Sn solute at the Σ5(310)[001] STGB in fcc Rh, Rh substitutional site, 2.9 Å off the boundary plane, 1 solute/0.91 nm² by DFT-r2SCAN (remark: this method missed its lab check) → segregation energy from a substitutional site in bulk Rh (negative if bound) -0.02 eV